Calculated properties

Calculations on Zn-Ge co-doped wurtzite GaN with 12.5% Zn and 12.5% Ge on the cation sites (fully relaxed, single Ga36Zn6Ge6N48 SQS) with GGA-PBEsol (remark: the same calculation in r2SCAN+rVV10 missed its lab check) yield an ε_∞,⊥ of 6.20 and an electronic dielectric constant along [0001] of 6.43.

With GGA-PBEsol, we obtain for w-ZnO with 4.17% Ce and 4.17% compensating vacancies on the cation sublattice (fully relaxed, single Zn44Ce2O48 SQS) (remark: the same calculation in r2SCAN+rVV10 missed its lab check) an ε_∞,⊥ of 5.08 and an electronic dielectric constant along [0001] of 5.22.